First-principles data

Within PBEsol + Landauer transport, interstitial C at the asymmetric 48.9° grain boundary (1 -4 0)/(-10 -2 7) (Σ51) in bcc Mo (site ranked 1 of 123 from the most stable by a learned potential, 0.81 solute atoms per nm²) (remark: the same calculation in r2SCAN missed its lab check on pure metals' clean boundaries) is found to have a change in specific resistance relative to the clean grain boundary of -0.027 fΩ m², a specific resistance (resistance × area) of 0.955 fΩ m², a mean electron reflectivity seen from the (1 -4 0) grain of 55.6 %, a mean electron reflectivity seen from the (-10 -2 7) grain of 53.3 % and a conductance per area from the Landauer formula of 0.5705 ×10¹⁵ S/m².